DFT results

Within r²SCAN+rVV10, a single W adatom on Rh(100) (remark: the program warned about an electronic state) is found to have a distance to the nearest Rh atom (at the easiest hop's saddle) of 2.19 Å, a height above the clean surface's outermost atom (at the easiest hop's saddle) of 1.65 Å, a Bader charge (at the easiest hop's saddle) of 0.67 e and a magnitude of its Hirshfeld spin moment (at the easiest hop's saddle) of 0.00 μB.